First-principles data

HfSSe, nanosheet / vdW-DF-C09 (remark: doubtful) / EA 5.2 eV
SnZrTiS6, sheet / DFT (LDA) / EA 6.3 eV
ordered In0.5Ga0.5Te, nanosheet / DFT-PBE (remark: doubtful) / EA 4.2 eV
AsSbSTe2, nanosheet, +3% biaxial strain in its plane / PBE+D3(BJ) (remark: doubtful) / EA 5.4 eV
ordered SiAs0.5P0.5, nanosheet / DFT-HSE06 (remark: doubtful) / EA 3.7 eV
Ge2SbAlS5, nanosheet, +0.8% biaxial strain in its plane / DFT-PBE (remark: doubtful) / EA 4.1 eV
Mg2H2O3, nanosheet, +1.5% biaxial strain in its plane / DFT-PBEsol / EA 1.0 eV
TiHf2Se6, nanosheet / r2SCAN+rVV10 / EA 5.4 eV
CdI2, nanosheet / DFT-HSE06 / EA 3.4 eV
Bi2MgSe4, nanosheet / WC / EA 4.2 eV
WSeTe, nanosheet, +4.8% biaxial strain in its plane / DFT-r2SCAN (remark: doubtful) / EA 4.7 eV
PtSn2SSe5, nanosheet / DFT-r2SCAN (remark: doubtful) / EA 4.7 eV
TeI, sheet, +1.5% biaxial strain in its plane / WC / EA 4.7 eV
AlBP2, sheet / revPBE+D3(BJ) / EA 3.4 eV
Ga2In4Se5S, nanosheet, +0.75% biaxial strain in its plane / PBE0@PBE (remark: doubtful) / EA 3.7 eV
ordered PbS0.5Se0.5, nanosheet / DFT-PBE (remark: doubtful) / EA 3.0 eV